DFT results

InGaZnO4 in a low-density amorphous state at 5.24 g/cm³, O atom (bonded to 1 Ga and 2 Zn; 3.12 Å from the defect) at an O vacancy holding one H (charge -1; as H on metal; the missing O was bonded to 1 In and 2 Zn; nearest metals Zn at 1.9 Å, In at 2.4 Å, Zn at 2.8 Å, Ga at 3.2 Å and Ga at 3.4 Å); r²SCAN (remark: not checked against measurements; a learned potential made the glass; metals trap two of the electrons, and in HSE06 such forms are almost never as stable as charge +1; without the cell's charged background, about 0.2 eV higher per unit of positive charge; with the core hole its sign may differ); initial-state chemical shift of the O 1s binding energy from its mean in the defect-free film: 0.57 eV; initial-state oxygen 1s core-electron binding energy minus that of the same atom without the defect: 0.52 eV